First-principles data

According to r²SCAN+SOC, In₂B₅N₆P [#160] has a density of states within about 0.4 eV of the Fermi energy of 0.123 states/eV per atom.